{"formula": "TlInAl2Br8", "sg": "P-1", "xc": "PET-OMat-S (machine-learned potential)", "remark": "doubtful: it includes the strain energy of another functional's geometry", "mixing energy relative to TlAlBr4 and InAlBr4 in the C2/m structure [meV atom⁻¹]": 0.227}